## Sc4Ni2In5 in P2/m
r2SCAN meta-GGA results
formation energy per atom: -0.5 eV per atom

## SrPdCuSb2 in P4/nmm
r2SCAN meta-GGA results
formation energy per atom: -0.6 eV per atom

## AgBr2 in C2/m
r2SCAN+rVV10 results
formation energy per atom: -0.3 eV per atom

## Ag3TeS4 in I-42m
r2SCAN+rVV10 results
formation energy per atom: 0.1 eV per atom

## UNi2Ru in P4/mmm
r2SCAN meta-GGA results
formation energy per atom: -0.3 eV per atom

## YFe4Si2 in Pnnm
r2SCAN meta-GGA results
formation energy per atom: -0.4 eV per atom

## Pb4ZrSb3O13 in R3m
r2SCAN meta-GGA results
formation energy per atom: -1.8 eV per atom

## Sc3NiRh2Sn3 in P-62m
r2SCAN meta-GGA results
formation energy per atom: -0.8 eV per atom